DFT results

Compound	Method	Remark	Work of separation [J/m²]
Pm-3m VTc(111)/P4/mmm thallium tetrafluoroaluminate (001)	r2SCAN+rVV10	this method failed a lab check: work of separation	0.94